Calculated properties

Pd2Ge (space group I4/mmm); PET-OMat-S (machine-learned potential); ΔEf -0.45 eV/atom